Computed values

orthorhombic ordered Sn0.5Ge0.25Si0.25O2 in Pmmm by MACE-MPA-0+D3(BJ) (machine-learned potential) (remark: doubtful: the cell and its end members may not have kept one structure) => Ge3SiO8–Sn3SiO8 mixing energy (Pmmm endmembers as reference) -2.367 meV per atom
orthorhombic ordered Sn0.25Ge0.5Si0.25O2 in Pmmm by DFT (PBE) (remark: doubtful: the cell and its end members may not have kept one structure) => Ge3SiO8–Sn3SiO8 mixing energy (Pmmm endmembers as reference) 58.55 meV per atom